Simulation summary

Q: What does LDA give for the (110) surface of Hf2MnIn [P4/mmm] (4.4 Å film)?
A: The mean density of states in a window of roughly ±0.2 eV centred on E_F is 0.995 states/eV per atom.

Task: estimate the PBEsol result for Ca8Ir8SO27 [C2, no. 5].
Answer: mean density of states in a window of roughly ±0.4 eV centred on E_F 0.651 states/eV per atom

Task: estimate the OFR2 result for the neutral point defect V_{O} (10-fold site) in CaPuO4 [R-3m, no. 166] (24 atoms per supercell, pure elements as reference) (remark: doubtful: it includes the strain energy of another functional's geometry).
Answer: defect formation enthalpy ΔH_f 0.87 eV

Q: What does vdW-DF2 give for a (110)-oriented CrMnAl2 surface [P4mm, no. 99] (8.2 Å thick film) (remark: doubtful: it includes the strain energy of another functional's geometry)?
A: The γ_surf is 1.38 J m-2.

Q: What does PET-MAD-S 1.6 (machine-learned potential) give for Y3Cu3PdGa4 [Imm2, no. 44]?
A: The bulk elastic modulus is 89 GPa.

Q: What does r2SCAN+SOC give for a (10-10)-oriented Pd3In surface [P63/mmc, no. 194] (9.8 Å thick film)?
A: The γ_surf is 1.24 J m-2.

Task: estimate the PBEsol result for a (100)-oriented BeZn3S4 surface [I-42m, no. 121] (5.2 Å thick film).
Answer: γ_surf 1.41 J m-2

Q: What does PET-OMat-S (machine-learned potential) give for In4Au8Bi3Sb [Fmm2]?
A: The bulk elastic modulus is 66 GPa.

Task: estimate the PET-MAD-S 1.6 (machine-learned potential) result for Rb2CdF4 [I4/mmm, no. 139].
Answer: atomic volume 19.2 Å³/atom

Task: estimate the HSE06+D3 result for a sheet of ZnTe [R-3m] (1 layer).
Answer: calculated band-gap energy 1.88 eV
In experiments on bulk ZnTe (cubic, F-43m), the band gap is 2.26 eV (300 K).

Task: estimate the PBEsol result for Mn2Al2SiGe [Imma].
Answer: atomic volume 14.0 Å³/atom

Q: What does HSE06 give for the (10-10) surface of Sc3RhNi2Sn3 [P-62m] (18.8 Å film)?
A: The calculated band-gap energy is 0.00 eV.